Calculated properties

[r²SCAN+rVV10] low-density non-crystalline SiO₂, one HF molecule, bottleneck of one cell, ring = 13 Si + 13 O, d(bottleneck center–nearest atom) = 2.92 Å in the unperturbed host, guest–host d_min = 2.60 Å for H···O (remark: not checked against measurements; the glass is a bond-switching model; a lower path may be missing): permeation barrier (highest point on the lowest-barrier path through the glass, relative to the free gas) = -0.23 eV, ETS − E_min for diffusion (TS: highest point of the easiest path through the glass, min: lowest-energy site) = 0.31 eV, zero-point energy correction to the permeation barrier = 0.02 eV
[r²SCAN+rVV10] Si₃₂P₄O₇₄ supercell representing PSG with Si/P = 8, one He atom, one amorphous cell, at its Si9P1O10 ring bottleneck, nearest atom 2.14 Å from the center in the gas-free matrix, minimum penetrant–matrix distance He–O 2.33 Å (remark: not checked against measurements; the glass is a bond-switching model): permeation barrier (highest point on the lowest-barrier path through the glass, relative to the free gas) = 0.20 eV, ETS − E_min for diffusion (TS: highest point of the easiest path through the glass, min: lowest-energy site) = 0.24 eV, zero-point energy correction to the permeation barrier = 0.04 eV
[r²SCAN+rVV10] organosilicate glass (SiCOH) with 25% of its bridges as Si-CH₂-Si (Si₃₂C₁₆O₄₈H₃₂ model), one Xe atom, at the bottleneck of one simulation cell, in a ring of 12 Si, 3 C and 9 O atoms, centered 1.57 Å from the nearest atom of the unperturbed glass, shortest contact Xe–H 2.62 Å (remark: not checked against measurements; the glass is a bond-switching model): permeation barrier (highest point on the lowest-barrier path through the glass, relative to the free gas) = 0.85 eV, ETS − E_min for diffusion (TS: highest point of the easiest path through the glass, min: lowest-energy site) = 1.24 eV, zero-point energy correction to the permeation barrier = 0.01 eV
[r²SCAN+rVV10] borophosphosilicate glass (Si₂₈B₆P₄O₇₅, B:P:Si = 3:2:14), one NH3 molecule, at the bottleneck of one simulation cell, in a ring of 7 Si, 1 B, 1 P and 9 O atoms, centered 2.09 Å from the nearest atom of the unperturbed glass, shortest contact H–O 2.24 Å (remark: not checked against measurements; the glass is a bond-switching model; a lower path may be missing): permeation barrier (highest point on the lowest-barrier path through the glass, relative to the free gas) = 0.36 eV, ETS − E_min for diffusion (TS: highest point of the easiest path through the glass, min: lowest-energy site) = 1.40 eV, zero-point energy correction to the permeation barrier = 0.10 eV
[rev-vdW-DF2 on r²SCAN+rVV10 geometries] amorphous porous organosilicate (SiCOH) with a 2:3 molar ratio of methyl groups to silicon (Si₂₇C₁₈O₄₅H₅₄ structural model), one H2 molecule, in the limiting constriction of one cell, whose centre lies 1.94 Å from the nearest atom of the undistorted network, shortest contact 2.32 Å for H···H (remark: not checked against measurements; the glass is a bond-switching model; one of the path's saddles is unconfirmed, so the barrier may be too low): permeation barrier (highest point on the lowest-barrier path through the glass, relative to the free gas) = 0.01 eV, ETS − E_min for diffusion (TS: highest point of the easiest path through the glass, min: lowest-energy site) = 0.09 eV
[rev-vdW-DF2 on r²SCAN+rVV10 geometries] Si₄O₅N₂ glass, one H2O molecule, at the bottleneck of one cell, ring of 6 Si, 3 N and 3 O atoms, centered 1.77 Å from the nearest atom of the unperturbed glass, shortest contact H–N 1.87 Å (remark: not checked against measurements; a learned potential made the glass; for the intact gas, which may also react with the glass): permeation barrier (highest point on the lowest-barrier path through the glass, relative to the free gas) = 0.59 eV, ETS − E_min for diffusion (TS: highest point of the easiest path through the glass, min: lowest-energy site) = 1.10 eV
[r²SCAN on r²SCAN+rVV10 geometries] amorphous BN with sp² bonding, one NH3 molecule (remark: not checked against measurements; the glass is a bond-switching model; for the intact gas, which may also react with the glass; in some cells a lower path may be missing, or the barrier is only a lower bound for its path, or one of the path's saddles is unconfirmed, so the barrier may be too low): median permeation barrier over 5 cells (highest point on the lowest-barrier path through the glass, relative to the free gas) = 2.69 eV
[rev-vdW-DF2 on r²SCAN+rVV10 geometries] amorphous ZrO2, one Ar atom, at one cell's bottleneck, centred 2.23 Å from the nearest atom of the undisturbed glass, closest contact Ar to O 2.59 Å (remark: not checked against measurements; a learned potential made the glass; bonds of the glass change; what the saddle joins is unconfirmed; the barrier is only a lower bound for its path): permeation barrier (highest point on the lowest-barrier path through the glass, relative to the free gas) = 5.12 eV, ETS − E_min for diffusion (TS: highest point of the easiest path through the glass, min: lowest-energy site) = 3.84 eV
[PBE0-D3(BJ) on r²SCAN+rVV10 geometries] amorphous HfO2, one H2 molecule, at one cell's bottleneck, in a ring of 5 Hf and 5 O atoms, centred 0.88 Å from the nearest atom of the undisturbed glass, closest contact H to O 1.74 Å (remark: not checked against measurements; a learned potential made the glass; bonds of the glass change; for the intact gas, which may also react with the glass): permeation barrier (highest point on the lowest-barrier path through the glass, relative to the free gas) = 1.10 eV, ETS − E_min for diffusion (TS: highest point of the easiest path through the glass, min: lowest-energy site) = 0.97 eV
[r²SCAN+rVV10] amorphous Si-O-C network in which 9% of the atoms are C and none are H (model stoichiometry Si₄₂C₁₀O₆₄), one CH4 molecule, bottleneck of one cell, ring = 7 Si + 7 O, d(bottleneck center–nearest atom) = 2.31 Å in the unperturbed host, guest–host d_min = 2.12 Å for H···O (remark: not checked against measurements; the glass is a bond-switching model): permeation barrier (highest point on the lowest-barrier path through the glass, relative to the free gas) = 1.37 eV, ETS − E_min for diffusion (TS: highest point of the easiest path through the glass, min: lowest-energy site) = 1.71 eV, zero-point energy correction to the permeation barrier = 0.16 eV
[r²SCAN on r²SCAN+rVV10 geometries] hydrogenated amorphous Si network (H₁₂Si₁₀₈) in which 10% of the atoms are H, one CO molecule, at the diffusion bottleneck of one model cell, within a ring of 16 silicon atoms, centred 1.37 Å from the nearest atom of the undistorted glass, with a closest contact of 1.89 Å between C and H (remark: not checked against measurements; a learned potential made the glass; for the intact gas, which may also react with the glass): permeation barrier (highest point on the lowest-barrier path through the glass, relative to the free gas) = 1.77 eV, ETS − E_min for diffusion (TS: highest point of the easiest path through the glass, min: lowest-energy site) = 1.47 eV
[r²SCAN on r²SCAN+rVV10 geometries] hydrogenated amorphous carbon (a-C:H) with 36% H (modelled as C96H54), one H2O molecule, at one cell's bottleneck, in a ring of 24 C atoms, centred 1.65 Å from the nearest atom of the undisturbed glass, closest contact H to C 1.77 Å (remark: not checked against measurements; the glass is a bond-switching model; for the intact gas, which may also react with the glass): permeation barrier (highest point on the lowest-barrier path through the glass, relative to the free gas) = 0.78 eV, ETS − E_min for diffusion (TS: highest point of the easiest path through the glass, min: lowest-energy site) = 1.15 eV
[r²SCAN+rVV10] amorphous SiN:H network in which H makes up 20% of the atoms (Si₄₄N₆₂H₂₆ cell), one NH3 molecule (remark: not checked against measurements; the glass is a bond-switching model; for the intact gas, which may also react with the glass; in some cells a lower path may be missing): median permeation barrier over 5 cells (highest point on the lowest-barrier path through the glass, relative to the free gas) = 1.74 eV, gas permeation activation barrier with zero-point vibrational energy (free gas to the highest point on the easiest path through the amorphous matrix, median for 5 cells) = 1.88 eV
[rev-vdW-DF2 on r²SCAN+rVV10 geometries] organosilicate glass (SiCOH) with one methyl group to each Si (modelled as Si22C22O33H66), one CH4 molecule, at one cell's bottleneck, centred 1.67 Å from the nearest atom of the undisturbed glass, closest contact H to H 2.10 Å (remark: not checked against measurements; the glass is a bond-switching model): permeation barrier (highest point on the lowest-barrier path through the glass, relative to the free gas) = 0.32 eV, ETS − E_min for diffusion (TS: highest point of the easiest path through the glass, min: lowest-energy site) = 0.50 eV
[r²SCAN+rVV10] F-doped silicon oxide (SiOF) with 7 at.% F (amorphous Si₃₆F₈O₆₈ model), one Ne atom, bottleneck of one cell, ring = 7 Si + 7 O, d(bottleneck center–nearest atom) = 2.04 Å in the unperturbed host, guest–host d_min = 2.49 Å for Ne···O (remark: not checked against measurements; the glass is a bond-switching model): permeation barrier (highest point on the lowest-barrier path through the glass, relative to the free gas) = 0.19 eV, ETS − E_min for diffusion (TS: highest point of the easiest path through the glass, min: lowest-energy site) = 0.35 eV, zero-point energy correction to the permeation barrier = 0.02 eV
[r²SCAN+rVV10] amorphous SiO2 with one OH group to six Si (modelled as Si36O75H6), one Xe atom (remark: not checked against measurements; the glass is a bond-switching model): median permeation barrier over 5 cells (highest point on the lowest-barrier path through the glass, relative to the free gas) = 1.79 eV, gas permeation activation barrier with zero-point vibrational energy (free gas to the highest point on the easiest path through the amorphous matrix, median for 5 cells) = 1.81 eV, overall diffusion barrier along the optimal minimum-energy path (MEP) through the glass, referenced to the lowest-energy site (5-cell median) = 2.21 eV, E_top − E_site for diffusion, ZPE included (highest point of the easiest path through the glass above the lowest-energy site, 5-cell median) = 2.21 eV